a-SiO2 with a surface OH coverage of 4.1 per nm², reaction [C4H10O3P]* + Ru(chd)(CO)3 → [C4H10O3P]Ru(chd)(CO)2* + CO (Ru(chd)(CO)3 = tricarbonyl(1,3-cyclohexadiene)ruthenium) at a full inhibitor layer of butylphosphonic acid (bound by BuPO3H2 + OH* → PC4H10O3* + H2O; 3.4 per nm²), less one molecule per cell,, 1.45 nm² cell
functional: ωB97M-V//r²SCAN+rVV10
remark: not checked against measurements; one patch of a glass that a learned potential made; the slab has a lower form
final-state energy with products adsorbed, relative to reactants at infinite separation: 0.27 eV
reaction energy from the separated reactants to the separated products: 0.49 eV

gas-phase dissociative electron attachment e⁻ + GeHMeCl → GeMeCl + H⁻
functional: CCSD(T)//ωB97X-D3(BJ)
remark: not checked against measurements
thermochemical reaction threshold ΔE(0 K): 1.11 eV

TaC (Fm-3m), B migration by the interstitial mechanism, under 1 bar each of B2H6 and H2, as if the solution stayed dilute and no compound formed
functional: RPBE + harmonic transition-state theory on rescaled r²SCAN geometries and vibrations
remark: not checked against measurements
common logarithm of the permeability coefficient in atoms per metre per second at 100 °C: -40.3
common logarithm of the permeability coefficient in atoms per metre per second at 400 °C: -10.0
common logarithm of the permeability coefficient in atoms per metre per second at 800 °C: 4.1

m-HfO2, pair made of lanthanum replacing hafnium and a vacancy on the oxygen sublattice (LaHf–VO), charge +2, spin 1/2, on the O site with 3 Hf at a mean 2.08 Å, about C1 symmetry, nucleus: O with 3 Hf at 2.04 to 2.14 Å, 2.77 Å from the atom with the most spin
functional: hybrid DFT (HSE06)
PAW-sphere p spin population of the atom: 0.034 electrons

free-standing (101) slab of nonpolar orthorhombic (Pbcn) ZrO2 with 7 cation layers, indexed on a 5.0 × 5.6 × 5.2 Å cell, bare
functional: r²SCAN+rVV10
remark: not checked against measurements; the Pbcn crystal isn't quite a minimum
avg. bond length (cation layer no. 7 from the higher-vacuum-level surface): 2.094 Å

amorphous SiCN:H dielectric whose H atomic fraction is 39% (represented by Si36N22C28H54), one triplet O2 molecule, at one cell's lowest site, centred 2.31 Å from the nearest atom of the undisturbed glass, closest contact O to H 2.39 Å, at rest
functional: r²SCAN+rVV10
remark: the glass is a bond-switching model; the search can miss sites where the gas takes an electron or reacts
highest harmonic frequency of the guest (host atoms fixed): 1610 1/cm
ω_harm of the guest (2nd highest mode, fixed host): 140 1/cm
3rd highest harmonic vibrational wavenumber of the guest in the rigid glass: 120 1/cm
harmonic vibrational frequency of the guest's 4th highest mode with the glass atoms frozen: 80 1/cm
harmonic vibrational frequency of the guest's 5th highest mode with the glass atoms frozen: 60 1/cm
harmonic vibrational frequency of the guest's 6th highest mode with the glass atoms frozen: 50 1/cm

CH3 adsorbed on a (0001) ruthenium surface already carrying 1.3 ethylcyclopentadienyl ligands per square nanometer, 1.59 nm² cell
functional: RPBE//rev-vdW-DF2
remark: the same calculation in rev-vdW-DF2 missed its lab check on clean surfaces
energy of adsorption (negative = exothermic): -1.64 eV

amorphous In-Ga-Zn oxide (In:Ga:Zn = 3:1:2), O atom (bonded to 2 In, 1 Ga and 1 Zn; 2.97 Å from the defect) at an O vacancy holding one H (charge +1; as H on metal; the missing O was bonded to 2 In and 2 Zn; nearest metals Zn at 1.9 Å, In at 2.1 Å, In at 2.9 Å, Zn at 3.1 Å and Ga at 3.1 Å)
functional: DFT (r2SCAN)
remark: such values missed their lab check; a learned potential made the glass
NQCC C_Q for ¹⁷O: 1.44 MHz
EFG asymmetry parameter η: 0.22

InGaZnO4 (amorphous), Zn atom (neighbours O at 1.95, 1.97 and 2.00 Å; H at 1.63 Å; nearest metal Ga at 2.83 Å; 1.63 Å from the defect) at an O vacancy holding two H (charge 0; as two H on metals; the missing O was bonded to 1 In, 1 Ga and 1 Zn; nearest metals Ga at 1.8 Å, Zn at 2.2 Å, In at 2.3 Å, Zn at 2.8 Å and Ga at 3.6 Å)
functional: LAK on r²SCAN geometries
remark: such values missed their lab check; a learned potential made the glass; includes a lasting rearrangement of the glass
C_Q(⁶⁷Zn): 17.7 MHz
EFG asymmetry parameter η: 0.46

bare copper(111), bis(diethylamino)silane adsorbed, 1.48 nm² cell
functional: RPBE//r²SCAN+rVV10
remark: not checked against measurements
molecular adsorption energy (negative if bound): 0.87 eV

amorphous In-Ga-Zn oxide (In:Ga:Zn = 4:1:1), O atom (bonded to 2 In and 1 Ga; 3.50 Å from the defect) at interstitial H (charge +1; as a hydroxyl; nearest metals In at 2.5 Å, In at 2.6 Å, In at 2.8 Å, Ga at 3.1 Å and In at 3.1 Å)
functional: DFT (r2SCAN)
remark: not checked against measurements; a learned potential made the glass; without the cell's charged background, about 0.2 eV higher per unit of positive charge; with the core hole its sign may differ
O 1s binding energy shift in the initial-state approximation, relative to the O mean in the pristine film: -0.19 eV
initial-state chemical shift of the O 1s XPS binding energy from the same atom's defect-free value: 0.18 eV

polar orthorhombic (Pca21) Hf0.5Zr0.5O2 with uncompensated vacancies on 1.56% of the O sites, (001) film at -2% biaxial strain, one quasi-random Hf16Zr16O63 cell
functional: r²SCAN+rVV10
volumetric mass density: 8.487 g/cm3
effective IR-active phonon frequency: 330 1/cm

[RuO(HO2)(O2)(OH)(H2O)2] dissolved in water, octahedral, triplet, ligand bound by 2 O, protonated at O; ligand, in any protonation state: peroxide
functional: B3LYP-D4/C-PCM with 12 explicit outer waters
remark: a ligand is largely a radical, so the oxidation state is only formal
average Ru–O(ligand) bond length: 1.979 Å
mean Ru–oxo bond distance: 1.694 Å
average Ru–OH bond length: 1.921 Å
mean Ru–O(aqua) distance: 2.199 Å
number of hydrogen bonds donated to outer-sphere water molecules: 4
count of accepted hydrogen bonds from outer-sphere water: 4

gas-phase reaction CH3CH2I → C2H5 + I
functional: PBE0-D3(BJ)
heat of reaction, ΔH, at 298 K: 225.7 kJ mol⁻¹
molar reaction entropy at 298 K, 1 bar: 142 J/(mol K)

gaseous [CuI]2, name: copper monoiodide dimer
functional: ωB97X-D3(BJ)
ω_harm (mode 1 of 6, numbered by increasing wavenumber): 60 1/cm
ω_harm (mode 2 of 6, numbered by increasing wavenumber): 124 1/cm
ω_harm (mode 3 of 6, numbered by increasing wavenumber): 126 1/cm
ω_harm (mode 4 of 6, numbered by increasing wavenumber): 189 1/cm
ω_harm (mode 5 of 6, numbered by increasing wavenumber): 232 1/cm
ω_harm (mode 6 of 6, numbered by increasing wavenumber): 241 1/cm

bare, unpassivated (001) surface of the C54 polymorph of TiSi2, C atom (bonded to 3 H and Ga, and to Ti of the surface; one of 2 alike) of intact adsorbed GaMe3, coverage 0.64 per nm²
functional: r²SCAN ΔSCF on r²SCAN+rVV10 geometries
remark: its lab check passed, but had no case like this; the thin slab distorts; the surface is metastable, as it has a lower form; at best metastable, as a reacted form is lower
binding energy of the C 1s photoemission line (zero at the Fermi level, calibrated using one measured line): 284.00 eV

TaI2 on N-terminated ε-TaN(10-11)
functional: optB88-vdW//rev-vdW-DF2
remark: the same calculation in rev-vdW-DF2 missed its lab check; some starts fell apart, so it may be short-lived
formation energy relative to Ta(s), HI(g) and H2(g): -3.97 eV

Sn-doped polar orthorhombic (Pca2_1) Hf0.5Zr0.5O2 with Sn on 6.25% of the cation sites and uncompensated vacancies on 1.56% of the O sites, stress-free, one quasi-random Hf15Zr15Sn2O63 cell, uniform polarization reversal with oxygen crossing the cation planes, through Pbcm
functional: DFT (LDA)
remark: not checked against measurements
switching barrier Eb: 138.3 meV per formula unit
ΔE(reversed − initial), same dopant site occupancy: 1.5 meV per formula unit
c-axis spontaneous polarization, half the polarization change on switching: 66.8 μC/cm2

gas-phase reaction Sn(NMe2)4 + NH3 → Sn(NH2)(NMe2)3 + HNMe2
functional: ωB97M-V//PBE0-D3(BJ)
remark: not checked against measurements; the barrier from the reactants' complex may be much higher
one-step activation enthalpy at 298 K relative to the separated reactants: 36.4 kJ mol⁻¹
ΔG^‡ at 298 K, 1 bar for one step, referenced to isolated reactants: 81 kJ mol⁻¹
ΔG^‡ at 500 K, 1 bar for one step, referenced to isolated reactants: 111 kJ mol⁻¹
ΔG^‡ at 700 K, 1 bar for one step, referenced to isolated reactants: 139 kJ mol⁻¹

bare α-Al2O3(0001), intact adsorbed acetylacetone (enol), coverage 0.73 per nm²
functional: r²SCAN on r²SCAN+rVV10 geometries
remark: at best metastable, as a reacted form is lower
E_vac(with adsorbate) − E_vac(without adsorbate): -0.82 eV

bulk InAs (F-43m) in which 3.12% of the indium sites are occupied by magnesium (impurity density 5.6×10²⁰ cm⁻³), periodic array of neutral dopants, at the undoped r2SCAN+rVV10 lattice, no spin-orbit coupling
functional: HSE06 on r²SCAN geometries
remark: not checked against measurements
no. of itinerant holes per dopant atom: 1
calculated undoped band-gap energy Eg0: 0.381 eV

As DB (neighbors: 2 Ga, 1 Al) near the Al2O3/GaAs(001) interface (As-terminated GaAs), 1.0 Å into the GaAs from interface 2, the lower As-terminated (001) face of GaAs against Al2O3, total charge +1, reaction: among the atoms of As-H + H in a bond of the channel, a step that breaks As-Al and As-H and forms As-H and Ga-As
functional: hybrid DFT (HSE06)
remark: one path at one site in one model; not checked against measurements
ΔE = E_final − E_initial: -1.03 eV

O-covered Mo(110) (0.50 ML, threefold sites, 2×1), In atom (bonded to 3 C, and to O of the surface) of intact adsorbed InMe3, coverage 0.89 per nm²
functional: RPBE ΔSCF on r²SCAN+rVV10 geometries
remark: not checked against measurements; at best metastable, as a reacted form is lower
core-level In 3d5/2 binding-energy shift (relative to In bonded to 3 C in gaseous InMe3, after adding the adsorbate-free surface's work function): -1.90 eV

tetragonal (P42/nmc) HfO2 with Yb on 6.25% of the cation sites and compensating vacancies on 1.56% of the O sites, stress-free, one quasi-random Hf30Yb2O63 cell
functional: DFT-PBEsol
remark: not checked against measurements
tr(ε∞)/3: 5.13

RuBr(CO)3⁻ formation from gaseous RuBr(CO)4 by electron-induced dipolar dissociation with loss of CO⁺
functional: ωB97M-V//ωB97X-D3(BJ)
remark: not checked against measurements
thermochemical reaction threshold ΔE(0 K): 12.54 eV

gas-phase DEA reaction SF3Br + e⁻ → SF3 + Br⁻
functional: PBE0-D3(BJ)//ωB97X-D3(BJ)
remark: not checked against measurements
thermochemical reaction threshold ΔE(0 K): -1.47 eV

amorphous Si3N4 with 4.3×10¹⁴ cm⁻² NH2 and 4.3×10¹⁴ cm⁻² NH, reaction N-H* + HfCp2Me2 → N-Hf(C5H5)2Me* + CH4 (HfCp2Me2 = bis(cyclopentadienyl)dimethylhafnium) at a full inhibitor layer of butanal (bound by butanal → C4H8O*; 0.9 per nm²), 1.16 nm² cell, gas at 10 Pa
functional: transition-state theory on ωB97M-V//r²SCAN+rVV10
remark: not checked against measurements; its edge-sharing tetrahedra may be unusually reactive; one patch of a glass that a learned potential made; the slab has a lower form; with estimated vibrations
log10(r_net / s⁻¹) per site at 150 °C, competing reactions neglected: -3.7
log10(r_net / s⁻¹) per site at 250 °C, competing reactions neglected: -3.6
log10(r_net / s⁻¹) per site at 350 °C, competing reactions neglected: -3.5

6-layer stack of BN in Ab Bc Ca Ab Bc Ca stacking, sites lettered from the bottom, anions in capitals
functional: r²SCAN+rVV10
remark: not checked against measurements
site-averaged electrostatic potential difference φ_2 − φ_1 (layers indexed bottom to top): 143.3 mV
charge transfer (CT) in electrons from lower layer 1 to upper layer 2: -3.27 ×10¹² cm⁻²
site-averaged electrostatic potential difference φ_3 − φ_2 (layers indexed bottom to top): 126.5 mV
charge transfer (CT) in electrons from lower layer 2 to upper layer 3: -3.22 ×10¹² cm⁻²
site-averaged electrostatic potential difference φ_4 − φ_3 (layers indexed bottom to top): 125.0 mV
charge transfer (CT) in electrons from lower layer 3 to upper layer 4: -3.23 ×10¹² cm⁻²

gas-phase reaction PtMe2(cod) → PtMe(cod) + Me, cod: 1,5-cyclooctadiene
functional: r²SCAN-D4//PBE0-D3(BJ)
remark: not checked against measurements
bond dissociation enthalpy (BDE) at 298 K: 280.4 kJ mol⁻¹

the third transition state in the aqueous cleavage of the Sn-O bond of Sn(OH)3-OSn(OH)3 (a cluster model of SnO2) by HF, no further explicit waters, etchant at 1 mol/L, a path on which the metal first binds the new group; at this point: Sn-O breaks
functional: B3LYP-D4/C-PCM
Sn–O distance to the leaving group: 3.290 Å
imaginary frequency (absolute value): 74 1/cm

reaction Al(N(CH3)2)(dmap)* → Al(N(CH3)2)* + dmap* on Al/Ni-terminated NiAl(110), dmap: 1-dimethylamino-2-propoxide
functional: harmonic transition-state theory on rev-vdW-DF2
remark: this method missed its lab check on barriers; a much lower path may exist; DFT didn't follow the whole path
log10(kf/s⁻¹) at 200 °C: -3.9
log10(kf/s⁻¹) at 300 °C: -0.7
log10(kf/s⁻¹) at 400 °C: 1.5
log10 of the reverse reaction rate per site in s⁻¹ at unit coverages and 300 °C: 7.0

Si-N hydrolysis in Si(OH)3-N(SiH3)2 (SiN cluster model, aqueous, F⁻-assisted), 3 further explicit waters, etchant at 1 mol/L, an alternative to the lowest path found, associative path
functional: PBE0-D3(BJ)/SMD//B3LYP-D4
remark: this method missed its lab check; ωB97M-V's Si-N barriers are far below those from measured etch rates
largest free energy barrier at 25 °C measured from the reactants or any preceding minimum: 99.3 kJ mol⁻¹